gaseous MoOBr4, name: tetrabromooxomolybdenum | binary-encounter-Bethe (BEB) theory on G0W0 levels//ωB97X-D3(BJ) (remark: not checked against measurements) | maximum total electron ionization cross section σ_max: 23.1 Å² | electron energy at the peak of the ionisation cross section: 64 eV
gaseous WO2(OMe)2, name: dimethoxodioxotungsten | binary-encounter-Bethe (BEB) theory on G0W0 levels//ωB97X-D3(BJ) (remark: not checked against measurements) | maximum total electron ionization cross section σ_max: 16.9 Å² | electron energy at the peak of the ionisation cross section: 87 eV
gaseous Si(NCO)2, name: bis(isocyanato)silicon | binary-encounter-Bethe (BEB) theory on G0W0 levels//ωB97X-D3(BJ) (remark: this method missed its lab check) | maximum total electron ionization cross section σ_max: 12.1 Å²
gaseous SnH(OH)2, name: hydridodihydroxotin | binary-encounter-Bethe (BEB) theory on Hartree-Fock orbitals with an ωB97M-V threshold (remark: this method missed its lab check) | maximum total electron ionization cross section σ_max: 7.45 Å²
gaseous SnMe3I, name: iodotrimethyltin | binary-encounter-Bethe (BEB) theory on G0W0 levels//ωB97X-D3(BJ) (remark: this method missed its lab check) | maximum total electron ionization cross section σ_max: 19.6 Å²
gaseous SiH(NEt2), name: (diethylamido)hydridosilicon | binary-encounter-Bethe (BEB) theory on G0W0 levels//ωB97X-D3(BJ) (remark: this method missed its lab check) | maximum total electron ionization cross section σ_max: 18.2 Å²
gaseous RuBr2(CO), name: dibromo(carbonyl)ruthenium | binary-encounter-Bethe (BEB) theory on G0W0 levels//ωB97X-D3(BJ) (remark: not checked against measurements) | maximum total electron ionization cross section σ_max: 17.0 Å² | electron energy at the peak of the ionisation cross section: 70 eV
gaseous SiF(OMe)2, name: fluorodimethoxosilicon | binary-encounter-Bethe (BEB) theory on G0W0 levels//ωB97X-D3(BJ) (remark: this method missed its lab check) | maximum total electron ionization cross section σ_max: 13.1 Å²
gaseous RuO2Br2, name: dibromodioxoruthenium | binary-encounter-Bethe (BEB) theory on G0W0 levels//ωB97X-D3(BJ) (remark: not checked against measurements) | maximum total electron ionization cross section σ_max: 15.6 Å² | electron energy at the peak of the ionisation cross section: 75 eV
gaseous GaEt2Cl, name: chlorodiethylgallium | binary-encounter-Bethe (BEB) theory on Hartree-Fock orbitals with an ωB97M-V threshold (remark: this method missed its lab check) | maximum total electron ionization cross section σ_max: 17.2 Å²
gaseous SnMe2(OMe), name: methoxodimethyltin | binary-encounter-Bethe (BEB) theory on G0W0 levels//ωB97X-D3(BJ) (remark: this method missed its lab check) | maximum total electron ionization cross section σ_max: 15.9 Å²
gaseous ReCl2, name: rhenium dichloride | binary-encounter-Bethe (BEB) theory on G0W0 levels//ωB97X-D3(BJ) (remark: not checked against measurements) | maximum total electron ionization cross section σ_max: 12.8 Å² | electron energy at the peak of the ionisation cross section: 67 eV
gaseous SiH3(OtBu), name: (tert-butoxy)silane | binary-encounter-Bethe (BEB) theory on G0W0 levels//ωB97X-D3(BJ) (remark: this method missed its lab check) | maximum total electron ionization cross section σ_max: 17.3 Å²
gaseous AlMe(NH2), name: amido(methyl)aluminium | binary-encounter-Bethe (BEB) theory on G0W0 levels//ωB97X-D3(BJ) (remark: this method missed its lab check) | maximum total electron ionization cross section σ_max: 9.74 Å²
gaseous SiCl3(OMe), name: trichloro(methoxy)silane | binary-encounter-Bethe (BEB) theory on Hartree-Fock orbitals with an ωB97M-V threshold (remark: this method missed its lab check) | maximum total electron ionization cross section σ_max: 15.0 Å²
gaseous GaMeCl, name: chloro(methyl)gallium | binary-encounter-Bethe (BEB) theory on Hartree-Fock orbitals with an ωB97M-V threshold (remark: this method missed its lab check) | maximum total electron ionization cross section σ_max: 9.31 Å²